AlSb in I-4m2, tetragonal; WC; ΔE_f: 0.04 eV/atom; vs measured: AlSb (F-43m): formation enthalpy = -12.034 kcal/mol (298 K)